DFT results

wurtzite MgO in P63mc, (10-10) slab, 11.4 Å thin film; DFT-PBE; ionisation energy 5.2 eV [lab value: MgO (Fm-3m): ionisation energy 6.7 eV (MIES)]